Simulation summary

MoCl5 on the (110) surface of molybdenum precovered with 10.7 silicon atoms per nm², in-plane cell area 1.12 nm² / rev-vdW-DF2 (remark: an adsorbed state may be short-lived; it may split as it lands) / net adsorbate charge (Bader partitioning of the electron density) -1.70 e / ΔΦ (after minus before adsorption) 0.40 eV / ω_max of the adsorbate (harmonic) 349 1/cm
polar o-Hf0.5Zr0.5O2 co-doped on the cation sublattice with Sc (3.12%) and P (3.12%), σ = 0, Hf15Zr15ScPO64 SQS (one configuration), monodomain, direction 1 = longest axis, direction 3 = +P defined from the fluorite structure / DFT-LDA (remark: not checked against measurements) / elastic stiffness coefficient c44 (Voigt notation) 85 GPa / elastic stiffness coefficient c55 (Voigt notation) 86 GPa / elastic stiffness coefficient c66 (Voigt notation) 121 GPa
hexagonal zirconium thallium carbide in P6_3/mmc, r2SCAN-relaxed structure / LAK / ballistic conductance per unit area across the (0001) plane 0.148 ×10¹⁵ S/m² / ballistic conductance per unit area across the (10-10) plane 0.420 ×10¹⁵ S/m² / ballistic conductance per unit area across the (11-20) plane 0.404 ×10¹⁵ S/m² / ballistic conductance per unit area across the (10-11) plane 0.414 ×10¹⁵ S/m²
Cu_6 cluster supported on a MoS2 monolayer, lowest-energy isomer identified, without surface reaction / GGA-PBEsol (remark: the same calculation in r2SCAN+rVV10 missed its lab check) / island binding energy per atom with respect to well-separated adatoms (> 0 if bound) 0.91 eV / adatom detachment energy (one atom, final state an isolated adatom) 1.86 eV / E_f/atom, referenced to the bulk metal 1.37 eV / E_b/n relative to isolated gas-phase atoms (positive = bound) 2.71 eV / binding energy relative to separate adsorbed clusters of 4 and 2 atoms (positive if bound) 2.44 eV / binding energy relative to separate adsorbed clusters of 3 and 3 atoms (positive if bound) 2.66 eV
ZrC in Fm-3m, interstitial H, most stable site, H next to 1 C, H taken from H2 gas / r2SCAN meta-GGA (remark: not checked against measurements) / solution energy without ZPE correction 0.58 eV / E_sol (with ZPE) 0.75 eV
a free-standing (011) film of 8 cation layers cut from polar orthorhombic (Pca21) ZrO2, polar axis c, 1×2 cell, with 3 × (OH⁻ added on the positive face and H⁺ added on the negative face) per 76 Å² cell / r²SCAN+rVV10 (remark: not checked against measurements; it may have no barrier to the lower form; only metastable) / average bond distance in metal layer 7 counting from the positively polarised surface 2.143 Å / average bond distance in metal layer 8 counting from the positively polarised surface 2.081 Å
methylated amorphous SiO2 with 2.8 Si-CH3/nm² and 1.4 OH/nm² (model of SiOCH), reaction O-H* + TiI4 → O-TiI3* + HI, A = 1.45 nm² per cell / r²SCAN+rVV10 (remark: one patch of a glass that a learned potential made; the slab may have a lower form) / H–I separation at the saddle point for the bond that forms 1.84 Å / Ti–O separation at the saddle point for the bond that forms 1.90 Å / O–H separation at the saddle point for the bond that breaks 1.27 Å / Ti–I separation at the saddle point for the bond that breaks 3.34 Å / lower limit on the imaginary-mode wavenumber at the TS 737 1/cm / ZPE contribution to the energy of the transition state measured from the separated reactants -0.16 eV
surface reaction SiH2N(C(CH3)(NCH3))(CH3)(ads) → SiHN(C(CH3)(NCH3))(CH3)(ads) + H(ads) on Cu(111) / optB88-vdW//rev-vdW-DF2 (remark: not checked against measurements) / ΔE_rxn (species adsorbed separately) 0.31 eV
Pca2₁ HfO2 with 6.25% Ca on cation sites, compensated by vacancies on 3.12% of O sites, film orientation (111), +2% biaxial strain, Hf30Ca2O62 simulation cell, one quasi-random structure / r²SCAN+rVV10 (remark: not checked against measurements) / cell length a 5.279 Å / b 5.065 Å / c lattice parameter 5.117 Å
CH3CHCHC(CH3)O on Al/Sc-terminated Al3Sc(111) / rev-vdW-DF2 (remark: this method missed its lab check) / surface binding energy of the adsorbate, E_b (negative if bound) -2.26 eV / E_form (ref. CH4(g), H2O(g), H2(g)) 3.14 eV
O-vacancy defect near the interface of an amorphous Al2O3 film on amorphous In3GaZn2O8, site in the amorphous In3GaZn2O8 film, 2.6 Å off interface 1, bonds to 3 indium and 1 zinc / HSE06 hybrid DFT (remark: one site in one model; this method missed its lab check) / isotropic 115In hyperfine parameter at the most spin-polarized atom in charge state +1 5044.4 MHz
a-InGaZnO4 functionalized with OH at 6.9 groups/nm², Cl atom (in ClMoO2; bonded to Mo) of reacted MoO2Cl2 (split into ClMoO2 (on O) and Cl (on Ga)), surface coverage 0.86 nm⁻² / r²SCAN ΔSCF on r²SCAN+rVV10 geometries (remark: its lab check passed, but had no case like this; one small patch, and a learned potential made the glass; the surface is metastable, as it has a lower form; other products may be lower) / Cl 2p3/2 XPS binding energy referred to the vacuum level of the surface before adsorption and calibrated to a single measured peak 204.48 eV
wurtzite AlN containing 8.33 at.% gadolinium relative to total cations, film orientation (0001), -3% biaxial strain, Al44Gd4N48 simulation cell, one quasi-random structure / r2SCAN meta-GGA (remark: not checked against measurements) / low-frequency dielectric constant for E ⊥ c, clamped cell 8.25 / ε_33^S (static) 9.76
first intermediate in the aqueous cleavage of the Si-N bond of Si(OSiH3)(NH2)2-NHSiH3 (a cluster model of silicon oxynitride) by HF with H3O⁺, 3 further explicit waters, etchant at 1 mol/L, its parts already together, associative path; at this point: adduct / B3LYP-D4/C-PCM / length of the Si–N bond to the leaving group 1.724 Å / Si–F bond distance (new bond) 1.738 Å / angle between the newly bound group and the leaving group at the reaction center 90 deg
gaseous TiCp(OH)2, name: (cyclopentadienyl)dihydroxotitanium / binary-encounter-Bethe (BEB) theory on Hartree-Fock orbitals with an ωB97M-V threshold (remark: not checked against measurements; Hartree-Fock's electronic state may differ from DFT's) / Maxwell-averaged electron ionisation rate coefficient ⟨σv⟩ at T_e = 2 eV 1.1e-15 m³/s / Maxwell-averaged electron ionisation rate coefficient ⟨σv⟩ at T_e = 3 eV 5.9e-15 m³/s / Maxwell-averaged electron ionisation rate coefficient ⟨σv⟩ at T_e = 5 eV 2.9e-14 m³/s / Maxwell-averaged electron ionisation rate coefficient ⟨σv⟩ at T_e = 10 eV 1.3e-13 m³/s
hydroxylated TiO2 (anatase) (001), 4.7 terminal OH/nm^2, reaction O-H* + Ti(OiPr)4 → O-Ti(OiPr)3* + iPrOH (first ligand exchange), A = 1.28 nm² per surface cell / ωB97M-V//r²SCAN+rVV10 (remark: not checked against measurements) / E_ads of the unreacted molecule (negative = bound) -1.55 eV / reaction energy ΔE, separated reactants → separated products -0.58 eV / overall reaction energy at the best site found, separated reactants to separated products -1.24 eV / reaction energy ΔE, separated reactants → adsorbed products (before desorption) -1.47 eV / E_des of the gaseous product 0.89 eV